Calculated properties

According to optB88-vdW//rev-vdW-DF2, the reaction Ru(PF3)5(g) + 15 H2O(g) → Ru(s) + 15/2 O2(g) + 5 PH3(g) + 15 HF(g) (remark: this method missed its lab check, putting depositions too far uphill) has an electronic reaction energy of 45.79 eV, a reaction free energy with each gas at 1 bar (200 °C) of 35.80 eV, a reaction free energy with each gas at 1 bar (300 °C) of 34.11 eV and a reaction free energy with each gas at 1 bar (400 °C) of 32.42 eV.
According to RPBE//r2SCAN+rVV10, the etch step *Hf + *OH + HF(g) → *Hf-F + H2O(g) (HF turning OH into H2O; once the site has reacted with 1 HF) on bare amorphous HfO2 (1.19 nm² cell) (remark: not checked against measurements; one patch of a glass that a learned potential made) has an activation barrier (from the adsorbed state) of 0.17 eV, a transition-state energy (relative to the separated reactants) of 0.03 eV, a reverse barrier (from the adsorbed products) of 0.30 eV and an overall barrier (largest rise from any state to a later one, desorption included) of 0.17 eV.
According to r2SCAN+rVV10 with PBEsol's Born charges and ε∞, Ga-substituted SrTiO3 perovskite (2 Ga replacing Ti, 1 O vacancy, 8-f.u. cell) (lowest arrangement found, stress-free, space group Pmm2, pseudocubic axes a ≤ b ≤ c, single domain at 0 K and fixed strain) (remark: this method missed its lab check; a very soft mode makes the permittivity uncertain along one axis; functionals disagree over twofold along one direction; the cell is polar, so this may be a frozen ferroelectric's response; its symmetry isn't settled; omits the quantum motion that keeps real SrTiO3 non-polar) has a lowest principal static permittivity of 132, a lower bound on the middle principal static permittivity of 130 and a highest principal static permittivity of 500.
According to HSE06-D3(BJ)//r2SCAN+rVV10, the reaction Si2H6(g) → SiH3* + SiH3* (dissociative adsorption; the two halves go to facing atoms of two dimer rows) at whichever two nearby dimer atoms give the lowest path (bare Si and bare Si) on adsorbate-free Si(001)-(2×1) strained biaxially by +3.0% in the surface plane (2.51 nm² surface cell) (remark: r2SCAN+rVV10 missed its lab check on barriers; a bare dimer is flat rather than buckled in some state; a barrierless path may exist; a spin crossing wasn't calculated; its electronic state is in doubt; on this stretched face a flat dimer may be lower) has an activation barrier (from the adsorbed state) of 0.62 eV, a transition-state energy (relative to the separated reactants) of -0.19 eV, a reverse barrier of 2.39 eV and an overall barrier (largest rise from any state to a later one) of 0.62 eV.
According to transition-state theory on r2SCAN+rVV10, the reaction Si-Si + HF → Si-F + H-Si of one molecule with one Si-Si bond in amorphous Si:H at 10 at.% H concentration (cell composition H12Si108) (one Si–Si bond (2.49 Å) chosen for a low-lying TS, with 4 Si around the attacked atom and 4 Si around the leaving atom, whose other bonds lie at 82°, 111° and 132° to it) (remark: not checked against measurements; a learned potential made the glass; other bonds change too; some cells of the glass have a lower form; may be several orders of magnitude too high; the highest of 2 saddles; no tunnelling or back reaction) has a log10 of the rate per bond in s⁻¹ (in equilibrium with the gas at 1 bar, 25 °C) of -2.0.
According to DD-r2SCAN, an antimony dopant on a silicon site (Sb_Si) in sinoite (Si2N2O) (minimum-energy configuration at every charge state) (remark: not checked against measurements) has a relaxation volume (charge 0) of 10.6 Å³.
According to r2SCAN meta-GGA, an O atom (bonded to 1 In, 1 Ga and 2 Zn; 3.98 Å from the defect) at interstitial H (charge -1; as a hydroxyl; nearest metals Ga at 2.4 Å, Zn at 2.6 Å, In at 2.6 Å, Ga at 3.0 Å and Ga at 3.1 Å) in amorphous InGaZnO4 of low density (4.75 g/cm³) (remark: not checked against measurements; a learned potential made the glass; metals trap two of the electrons, and in HSE06 such forms are almost never as stable as charge +1; includes a lasting rearrangement of the glass; without the cell's charged background, about 0.2 eV higher per unit of positive charge; with the core hole its sign may differ) has an initial-state O 1s binding-energy shift (relative to its element's mean in the defect-free film) of 0.36 eV and an initial-state O 1s binding-energy shift (relative to the same atom without the defect) of -0.33 eV.
According to ωB97M-V/C-PCM//B3LYP-D4, the aqueous cleavage of the Si-O bond of Si(OSi(OH)3)2F-OSi(OH)3 (a cluster model of SiO2) by HF (3 further explicit waters, etchant at 1 mol/L, associative path) (remark: this method missed its lab check; the change with temperature is unreliable) has a log10 of the Eyring rate per bond in s⁻¹ (80 °C, 1 mol/L of etchant) of 1.8.
According to one-shot HSE06 on r2SCAN+rVV10 orbitals and geometries, an isolated slab with 6 metal-atom layers built from bulk P42/nmc ZrO2 in the (110) orientation (hkl in the 3.6 × 3.6 × 5.2 Å cell setting, 1 H2O/26 Å² adsorbed on each face) (remark: not checked against measurements) has an energy of the crystal that it was cut from relative to the bulk monoclinic (P21/c) phase of 96.6 meV per cation.
At the optB88-vdW//rev-vdW-DF2 level, the reaction Mo((CH3)3CN)(N(CH3)2)2* → Mo((CH3)3CN)(N(CH3)2)* + N(CH3)2* on Si-terminated Mo3Si(110) (remark: the same calculation in rev-vdW-DF2 missed its lab check) shows an activation barrier from the adsorbed reactant of 0.38 eV.
At the r2SCAN meta-GGA level, an O atom (bonded to 1 In, 1 Ga and 2 Zn; 2.67 Å from the defect) at an O vacancy (charge 0; the missing O was bonded to 1 Ga and 3 Zn; nearest metals Zn at 1.4 Å, Ga at 1.6 Å, Zn at 2.0 Å, Zn at 2.0 Å and Ga at 3.1 Å) in amorphous In-Ga-Zn oxide (In:Ga:Zn = 1:3:2) (remark: such values missed their lab check; a learned potential made the glass; the sign means little, as η is near 1) shows a quadrupole coupling C_Q of ¹⁷O of 3.22 MHz and a field-gradient asymmetry η of 0.98.
At the B2GP-PLYP-D3(BJ)//ωB97X-D3(BJ) level, gaseous Y(MeCp)2⁻ (singlet, anion of: bis(methylcyclopentadienyl)yttrium) shows an electronic energy of the triplet relative to the singlet of 0.11 eV.
According to r2SCAN+rVV10, the reaction O-H* + O-Zr(NMe2)3* → (O)2Zr(NMe2)2* + HNMe2 (later ligand exchange; following O-H* + Zr(NMe2)4 → O-Zr(NMe2)3* + HNMe2; the grafted Zr is bonded to one O and two OH of the surface) on α-phase Al2O3(0001) surface after hydroxylation, with an areal density of bridging OH of 15.3 nm⁻² (1.37 nm² surface cell) (remark: this method missed its lab check on barriers) has an activation barrier of 0.15 eV, a reverse barrier (from the adsorbed products) of 0.25 eV and an overall barrier (largest rise from any state to a later one, desorption included) of 0.86 eV.
According to PBE0-D3(BJ), the gas-phase reaction Mo(OiPr)4 → Mo(OiPr)3 + OiPr (remark: not checked against measurements; a ground state's spin is unsure) has a bond dissociation enthalpy at 298 K of 310.7 kJ/mol and a reaction entropy at 298 K and 1 bar of 198 J/(mol K).
According to transition-state theory on HSE06-D3(BJ)//r2SCAN+rVV10, the reaction HfCl4 → HfCl3* + Cl* (opening one of the surface's Si-O bonds) on amorphous SiO2 with Si-bound CH3 groups at an areal density of 4.1 nm⁻² (surface cell area 1.45 nm², p = 10 Pa) (remark: r2SCAN+rVV10 missed its lab check on sticking probabilities; an unconfirmed saddle; may include the release of crowding strain; one patch of a glass that a learned potential made; the slab may have a lower form; with estimated vibrations) has a log10 of the net rate per site in s⁻¹, ignoring competing reactions (150 °C) of -11.7, a log10 of the net rate per site in s⁻¹, ignoring competing reactions (250 °C) of -9.4, a log10 of the net rate per site in s⁻¹, ignoring competing reactions (350 °C) of -7.8 and a log10 of the net rate per site in s⁻¹, ignoring competing reactions (450 °C) of -6.7.
According to rev-vdW-DF2, an adlayer of CN on Si-terminated IrSi(011) (axes b < a < c) (1.57 nm² cell) (remark: not checked against measurements; the surface itself rearranges; at best metastable in rev-vdW-DF2) has a mean formation energy per adsorbate (12.7 per nm², against CH4(g), NH3(g) and H2(g)) of 3.25 eV.